| compound | symmetry | case | experiment | theory | remark | result |
|---|---|---|---|---|---|---|
| Au₆CuAgSn₆ | No. 146 | - | - | HSE06 hybrid DFT | - | average DOS within approximately ±0.4 eV of the Fermi level 0.301 states/eV per atom; energy relative to the composition-weighted average of Au₃AgSn₃ and Au₃CuSn₃ in their R-3 forms 1.902 meV per atom |
| HfAg₄Au₄ | No. 8 | - | - | DFT (PBEsol) | - | average DOS within approximately ±0.4 eV of the Fermi level 0.480 states/eV per atom; energy relative to the composition-weighted average of HfAu₈ and HfAg₈ in their I4/mmm forms -53.76 meV per atom |
| PbAt₂ | No. 12 | Te-for-At substitution, 1 in every 24 substituted | - | r2SCAN+rVV10 | - | lattice parameter a 7.901 Å; unit-cell parameter b 4.585 Å; unit-cell edge length c 7.745 Å; average of the 3 shortest interatomic distances from the doping site 3.072 Å; volume change per atom -1.723 % |
| Pd₇InBi₂Te₂ | No. 139 | neutral In antisite on the Te site, simulation box of 24 atoms | - | DFT-LDA | - | average DOS within approximately ±0.4 eV of the Fermi level 0.399 states/eV per atom |
| TaTi₅In₂ | No. 139 | - | - | HSE06 hybrid DFT | - | calculated band gap E_g 0.00 eV |
| Co₄PdAl₅ | No. 123 | - | - | r2SCAN meta-GGA | - | bulk modulus 191 GPa |
| Ag₂SnSe₃ | No. 43 | neutral Ag vacancy (site 2 of 3), 24-atom supercell, referenced to the pure elements | - | vdW-DF3-opt2 | doubtful: it includes the strain energy of another functional's geometry | formation enthalpy 0.37 eV |
| Ca2CoTeO6 | P21/c | (010) surface, 8.4 Å film | - | rMS-RPBEl | - | net magnetic moment μ 0.37 μB per atom |
| Pd₄NiAl₅ | No. 123 | - | - | DFT (PBEsol) | - | E_form -0.85 eV per atom |
| (1 0 1)-oriented Au₈Al surface | No. 139 | 14.4 Å thick | - | DFT (PBEsol) | - | electron work function 5.05 eV |
| BaCaTe₄ | No. 125 | - | - | HSE06 hybrid DFT | - | volume per atom 35.0 Å^3/atom |
| cinnabar-type mercury telluride | - | - | HgTe (zincblende, F-43m): band gap = 0.0 eV (298 K, zero-gap, direct) | r2SCAN+rVV10 | - | calculated widest DOS gap near the Fermi level E_F 0.938 eV; calculated energy gap between occupied and unoccupied states 0.938 eV |
| Zr₄PtIn₂Ga | No. 139 | - | - | DFT (PBEsol) | - | average DOS within approximately ±0.4 eV of the Fermi level 0.696 states/eV per atom; Voigt–Reuss–Hill shear modulus 51.34 GPa; isotropic Young's modulus in the Voigt–Reuss–Hill (VRH) scheme 134.3 GPa; maximum zone-centre phonon frequency ω_max of the modelled cell 240.3 cm^-1; energy relative to the composition-weighted average of Zr₄PtIn₃ and Zr₄PtGa₃ in their P4/mmm forms 15.53 meV per atom; Poisson's ratio (Voigt–Reuss–Hill average) 0.308 |
| potassium octahydrotriborate | No. 63 | neutral K vacancy, 72-atom supercell, referenced to the pure elements | - | PET-OMAD-S (machine-learned potential) | - | formation enthalpy 2.91 eV |
| (1 1 0)-oriented Y₄RuNi₃ surface | No. 123 | 4.7 Å thick | - | PET-OMat-S (machine-learned potential) | - | γ_surf 0.97 J/m² |
| Zn₃CdSSeTe₂ | No. 38 | - | - | DFT (PBEsol) | - | volume per atom 25.7 Å^3/atom |